compound & space group & case & method & electron work function [eV] \\
\hline
lutetium nickel borocarbide (LuNi$_2$B$_2$C) & I4/mmm & (100) surface, t$_{film}$ = 3.5 Å & r²SCAN & 4.59 \\